| Crystal | Symmetry | Method | Volume per atom [Å³/atom] |
|---|---|---|---|
| CrBe8Si7As12P4 | P1 | r2SCAN | 18 |
| Be8OsMg7Si16P32 | P1 | r2SCANh | 19 |
| Pd40HfMg8Sb7 | I4/mmm | r2SCAN | 17 |
| WSeS | P-3m1 | optB86b-vdW | 19 |